First-principles data

crystal & space group & case & functional & remark & result \\
\hline
pair of neutral P and Sn atoms in vacuum & - & lowest state found, impact parameter b = 0, vs. E$_{cm}$ & scalar-relativistic LDA & not checked against measurements & distance of closest approach (at 1 eV) 1.730 Å; distance of closest approach (at 3 eV) 1.668 Å; distance of closest approach (at 10 eV) 1.523 Å; distance of closest approach (at 30 eV) 1.311 Å; distance of closest approach (at 100 eV) 1.031 Å; distance of closest approach (at 300 eV) 0.797 Å \\
P21/c monoclinic ZrO$_2$ with 12.5% Gd and 6.25% Si cation-site substitution and 3.12% compensating O-site vacancies & - & relaxed lattice parameters and positions (zero stress), one Zr$_{26}$Gd$_4$Si$_2$O$_{62}$ SQS, no configurational averaging & PBEsol & not checked against measurements & mean optical permittivity 4.99 \\
a-InGaZnO (In:Ga:Zn = 10:1:1) & - & O atom (bonded to 4 In; 2.96 Å from the defect) at interstitial H (charge +1; as a hydroxyl; nearest metals In at 2.6 Å, In at 2.7 Å, In at 2.7 Å, Ga at 2.9 Å and In at 3.0 Å) & LAK on r2SCAN geometries & such values missed their lab check; a learned potential made the glass & quadrupole coupling C_Q of ¹⁷O 1.52 MHz \\
beta-Ga$_2$O$_3$ & C2/m & N-for-O substitution, direction-averaged, uncharged defect on a triply coordinated O site with two tetrahedrally coordinated Ga neighbors, 1 unpaired electron & r2SCAN + T-matrix and Boltzmann transport & this method missed its lab check; leaves out scattering by the defect's spin or reorientation & lattice thermal conductivity at 300 K (1e17 defects/cm³) 18.7 W/(m K); lattice thermal conductivity at 300 K (1e18 defects/cm³) 18.7 W/(m K); lattice thermal conductivity at 300 K (1e19 defects/cm³) 18.7 W/(m K); lattice thermal conductivity at 300 K (1e20 defects/cm³) 18.3 W/(m K); lattice thermal conductivity at 300 K (1e21 defects/cm³) 16.3 W/(m K) \\
the gas-phase dissociative electron attachment e⁻ + SiCl2(OEt) → SiCl2⁻ + OEt & - & - & ωB97M-V//ωB97X-D3(BJ) & not checked against measurements; a structure keeps a stray imaginary mode & thermochemical threshold energy at 0 K 1.76 eV \\
ZB AlN containing hafnium dopants on 18.8% of cation sites and compensating cation vacancies at a site fraction of 6.25% & - & relaxed lattice parameters and positions (zero stress), one Al$_{36}$Hf$_9$N$_{48}$ SQS, no configurational averaging & PBEsol & not checked against measurements & energy relative to the wurtzite phase 89.8 meV per formula unit \\
a free-standing (110) film of 4 cation layers cut from tetragonal (P42/nmc) Hf0.5Zr0.5O2 & - & indexed on a 3.6 × 3.6 × 5.2 Å cell, Hf and Zr in alternate planes, bare, held to its symmetry & PBEsol on r2SCAN+rVV10 geometries & not checked against measurements; keeps its phase only while its symmetry is held & surface energy (mean of both faces) 2.07 J/m2; energy relative to the bulk monoclinic (P21/c) phase 952.2 meV per cation; magnitude of the difference between its faces' vacuum levels 0.00 eV \\
the reaction CHCHCHC* → CCHCHC* + H* on Al/Ir-terminated IrAl(110) & - & - & rev-vdW-DF2 & not checked against measurements & reaction energy (each species adsorbed separately) -0.31 eV \\
amorphous Al$_2$O$_3$ surface at a coverage of 7.2 OH per nm² & - & N atom (bonded to 3 C; one of 2 alike) of intact adsorbed 1,3-dimethylimidazol-2-ylidene, areal coverage of 0.90 per square nanometer & PBEsol ΔSCF on r2SCAN+rVV10 geometries & not checked against measurements; one small patch, and a learned potential made the glass; the surface is metastable, as it has a lower form & core-level N 1s binding-energy shift (relative to N bonded to 3 C in gaseous IMe) 0.79 eV \\
gas-phase reaction Sn(thd)2 → Sn(thd) + thd & - & thd: 2,2,6,6-tetramethyl-3,5-heptanedionato & a collision-limit estimate on r2SCAN-D4//PBE0-D3(BJ) & not checked against measurements & log10 of an upper bound on the high-pressure rate constant in s⁻¹ (200 °C) -17.9; log10 of an upper bound on the high-pressure rate constant in s⁻¹ (300 °C) -11.0; log10 of an upper bound on the high-pressure rate constant in s⁻¹ (400 °C) -6.1 \\
reaction TaCp2* → Ta(Cp)* + (Cp)* on Si-terminated TaSi2(10-12) & - & - & rev-vdW-DF2 & this method puts whole depositions too far uphill & reaction energy (each species adsorbed separately) -1.14 eV \\
gas-phase electron-impact dissociative ionization e + CF$_3$CF=CHF → CHFCFCF$_2$⁺ + F + 2e & - & parent molecule: (Z)-1,2,3,3,3-pentafluoropropene & PBE0-D3(BJ)//ωB97X-D3(BJ) & - & thermochemical threshold energy at 0 K 12.77 eV \\
monoclinic HfO$_2$ & - & Fe-for-Hf substitution, charge -1, spin 5/2, about C1 symmetry, nucleus: O with 3 Hf at 2.11 to 2.19 Å and 1 Fe at 2.30 Å, 2.3 Å from the atom with the most spin & HSE06 & - & net p spin on the atom (in its PAW sphere) 0.037 electrons \\
F⁻-induced Si–H bond scission in the SiGe model cluster Si(GeH$_3$)(SiH$_3$)(OH)–H in water & - & 3 extra explicit H2O, [etchant] = 1 M, associative pathway & B3LYP-D4/C-PCM & this method missed its lab check & Gibbs energy rise at 25 °C (between the two points that set ωB97M-V's barrier) 91.6 kJ/mol \\
2H-AlN & - & interstitial Ru atom & HSE06 & - & distance from the Ru atom to its nearest neighbour, N (charge +3) 2.00 Å; distance from the Ru atom to its nearest neighbour, N (charge +2) 2.14 Å; distance from the Ru atom to its nearest neighbour, N (charge +1) 2.22 Å; distance from the Ru atom to its nearest neighbour, N (charge 0) 2.17 Å; distance from the Ru atom to its nearest neighbour, N (charge -1) 1.95 Å; distance from the Ru atom to its nearest neighbour, N (charge -2) 2.04 Å \\
AlClI$_2$ adsorbed on Al$_3$Sc(111) exposing both Al and Sc atoms & - & - & detailed balance with unit sticking on RPBE//rev-vdW-DF2 & the same calculation in rev-vdW-DF2 missed its lab check on binding energies & log10 of the desorption rate constant in s⁻¹ (200 °C) 5.4; log10 of the desorption rate constant in s⁻¹ (300 °C) 7.4; log10 of the desorption rate constant in s⁻¹ (400 °C) 8.7 \\
orthorhombic BPd$_2$ & Pnnm & - & HSE06 & not checked against measurements & product ρλ of resistivity and mean free path (constant mean free path, along a) 13.3 ×10⁻¹⁶ Ω m²; product ρλ of resistivity and mean free path (constant mean free path, along b) 7.81 ×10⁻¹⁶ Ω m²; product ρλ of resistivity and mean free path (constant mean free path, along c) 24.0 ×10⁻¹⁶ Ω m²; product ρλ of resistivity and mean free path (constant mean free path, averaged over directions) 12.3 ×10⁻¹⁶ Ω m² \\
CO$_2$ adsorption on Si(100)-2×1 with a single H on each atom of every dimer & - & coverage 0.85 per nm², reacted: 1 of its O on 1 Si, its C on 1 Si, inserted into a surface bond, and in the surface 1 Si-Si bond opened & ωB97M-V//r2SCAN+rVV10 & not checked against measurements; other products may be lower & reactive adsorption energy from the gas (negative if exothermic) -0.40 eV \\
gaseous RuCpEt & - & name: (cyclopentadienyl)(ethyl)ruthenium & binary-encounter-Bethe (BEB) theory on Hartree-Fock orbitals with an ωB97M-V threshold & not checked against measurements; Hartree-Fock's electronic state may differ from DFT's & total electron-impact ionization cross section at 50 eV 21.6 Å²; total electron-impact ionization cross section at 70 eV 22.7 Å²; total electron-impact ionization cross section at 100 eV 22.1 Å²; total electron-impact ionization cross section at 200 eV 17.6 Å²; total electron-impact ionization cross section at 500 eV 10.3 Å²; total electron-impact ionization cross section at 1000 eV 6.28 Å² \\
O interstitial at the coincidence interface between tetragonal WSi$_2$(110) and Ta-terminated TaN(0001) (WC structure) & - & 1 solute per 0.71 nm², 4:9 surface unit cell match, twist angle 0.2°, TaN strain 3.1% and 2.3% & r2SCAN & not checked against measurements; an idealized interface, with no sites tried inside the TaN & segregation energy from an interstitial site in bulk WSi2 (negative if bound) (most stable site) -4.51 eV \\
reaction Hf(CH$_3$O)$_4$(g) + SiH$_4$(g) → Hf(CH$_3$O)$_3$(SiH$_3$)(g) + CH$_3$OH(g) & - & - & PBE0-D3(BJ)//ωB97X-D3(BJ) & not checked against measurements & reaction enthalpy at 298 K 144.3 kJ/mol \\
clean Co(0001) & - & bis(ethylcyclopentadienyl)ruthenium adsorbed on a full inhibitor layer of (dimethylamino)trimethylsilane (bound by SiMe3(NMe2) → SiC5H14N* + ½ H2; 2.0 per nm²), in-plane cell area 1.47 nm² & transition-state theory on optB88-vdW//r2SCAN+rVV10 & not checked against measurements; with estimated vibrations & Arrhenius activation energy of molecular desorption (250 °C) 0.99 eV; log10 of the rate constant of molecular desorption in s⁻¹ (150 °C) 6.4; log10 of the rate constant of molecular desorption in s⁻¹ (250 °C) 8.7; log10 of the rate constant of molecular desorption in s⁻¹ (350 °C) 10.2 \\
an adlayer of OH on Si-terminated hexagonal MoSi2(10-11) & - & 1.07 nm² cell & optB88-vdW//rev-vdW-DF2 & not checked against measurements; the surface itself rearranges & mean formation energy per adsorbate (3.7 per nm², against H2O(g) and H2(g)) -1.20 eV; mean formation energy per adsorbate (7.5 per nm², against H2O(g) and H2(g)) -1.13 eV; mean formation energy per adsorbate (11.2 per nm², against H2O(g) and H2(g)) -1.14 eV; mean formation energy per adsorbate (13.1 per nm², against H2O(g) and H2(g)) -1.11 eV; mean formation energy per adsorbate (15.0 per nm², against H2O(g) and H2(g)) -1.08 eV \\
amorphous Ga-Zn oxide (Ga:Zn = 5:1) & - & O atom (of those within 4 Å) whose 1s level changes most at an O vacancy (charge +2) & LAK ΔSCF on r2SCAN geometries & not checked against measurements; a learned potential made the glass; without the cell's charged background, about 0.2 eV higher per unit of positive charge; some sites include a lasting rearrangement of the glass & core-level O 1s binding-energy shift (relative to its element's mean in the defect-free film, mean over 7 sites) 0.66 eV; core-level O 1s binding-energy shift (relative to its element's mean in the defect-free film, lowest of 7 sites) -0.23 eV; core-level O 1s binding-energy shift (relative to its element's mean in the defect-free film, highest of 7 sites) 1.68 eV \\
gaseous InClI2⁻ & - & doublet, anion of: chlorodiiodoindium & ωB97X-D3(BJ) & - & harmonic wavenumber (mode 1 of 6 in ascending order) 43 cm-1; harmonic wavenumber (mode 2 of 6 in ascending order) 65 cm-1; harmonic wavenumber (mode 3 of 6 in ascending order) 77 cm-1; harmonic wavenumber (mode 4 of 6 in ascending order) 167 cm-1; harmonic wavenumber (mode 5 of 6 in ascending order) 187 cm-1; harmonic wavenumber (mode 6 of 6 in ascending order) 294 cm-1 \\
the reaction SiH4* + Cl* → SiH3* + HCl* on Ni/Si-terminated NiSi(010) (axes b < a < c) & - & - & optB88-vdW//rev-vdW-DF2 & not checked against measurements; a pose with a barely broken bond is lower & reaction energy (each species adsorbed separately) 1.02 eV \\
cubic NW & Pm$\bar{3}$m & Ag-for-N substitution & PBEsol on r2SCAN geometries & not checked against measurements & solution energy (against bulk Ag and N2) 5.32 eV \\
gas-phase dissociative ionization e⁻ + iPrCp → C8H10⁺ (SMILES CC(C)C1=CC=C[C]1) (rearranged) + H + 2 e⁻ & - & parent molecule: isopropylcyclopentadienyl radical & r2SCAN-D4//ωB97X-D3(BJ) & not checked against measurements & thermochemical threshold energy at 0 K 11.83 eV \\
Ge & Fd-3m & ordered alloy with Si on 1 of 8 Ge sites, neutral Ge7Si cell of symmetry P-43m, in shear on (111) along [11-2], other stresses relaxed & r2SCAN & - & true shear stress (at 35% shear strain) 6.34 GPa \\
gas-phase dissociation ReO(OMe) → Re(OMe) + O & - & - & B2GP-PLYP-D3(BJ)//ωB97X-D3(BJ) & not checked against measurements & bond dissociation energy at 0 K 7.25 eV \\
a-InGaZnO (In:Ga:Zn = 5:1:3) & - & In atom (bonded to 6 O; 3.89 Å from the defect) at an O vacancy holding one H (charge +1; as H on metal; the missing O was bonded to 2 In, 1 Ga and 1 Zn; nearest metals In at 2.0 Å, In at 2.2 Å, Zn at 2.5 Å, Ga at 2.8 Å and Zn at 3.6 Å) & HSE06 on r2SCAN geometries & such values missed their lab check, which had only other elements; a learned potential made the glass; the structure isn't a minimum in HSE06 & quadrupole coupling C_Q of ¹¹⁵In 106 MHz \\
a-SiO$_2$ with a surface OH coverage of 4.1 per nm² & - & MoO2Cl2 adsorbed on a full inhibitor layer of hexamethyldisilazane (bound by SiMe3(NHSiMe3) + H* → SiC3H9* + SiC3H11N; 2.8 per nm²), less one molecule per cell,, 1.45 nm² surface unit cell, gas-phase pressure of 10 Pa & transition-state theory on ωB97M-V//r2SCAN+rVV10 & not checked against measurements; one patch of a glass that a learned potential made; the slab has a lower form; with estimated vibrations & log10 of the equilibrium fractional coverage by the intact molecule, ignoring reactions (400 °C) -9.2 \\